DFT results

| formula | case | functional | remark | C_Q (e²qQ/h) of ¹⁷O [MHz] |
|---|---|---|---|---|
| a-InGaZnO4 (low density, 5.24 g/cc) | O atom (bonded to 1 In, 1 Ga and 1 Zn at 1.82 to 2.09 Å) (the lower in coupling of 2 such), defect-free, melt-quenched sample 5 | LAK on r2SCAN geometries | such values missed their lab check; a learned potential made the glass | 4.06 |